Crystal & Symmetry & Method & Minimum lanthanum–tin bond distance d$_{min}$ [angstrom] & Minimum lanthanum–antimony bond distance d$_{min}$ [angstrom] \\
\hline
tetragonal Sn$_2$La$_5$Sb & I4/mcm & r²SCAN & 3.27 & 3.54 \\